Ag substituting for one Cu atom in the first layer of the Cu(111) surface; rev-vdW-DF2; vertical position of Ag above the clean surface's outermost atoms: 0.31 Å; shift of Ag from its lattice site: 0.31 Å; nearest Ag–Cu separation: 2.61 Å; Bader charge on Ag: -0.14 e; maximum relaxation distance of any host atom: 0.05 Å